## CaLi6O6Pb2 (space group R-3)
HSE06 results
calculated band gap: 3.36 eV